At the DFT-LDA level, Cd3SeSTe (No. 20) (remark: doubtful: it includes the strain energy of another functional's geometry) shows a mixing enthalpy with respect to I-4m2 Cd3Se2Te and I-4m2 Cd3S2Te of 0.350 meV/atom.